{"compound": "α-quartz GeO2", "space_group": "P3121", "system": "Ga replacing Ge (Ga_Ge)", "method": "DD-RSH-CAM", "remark": "this method missed its lab check", "highest stable charge state [e]": 3, "lowest thermodynamically stable charge state [e]": -1}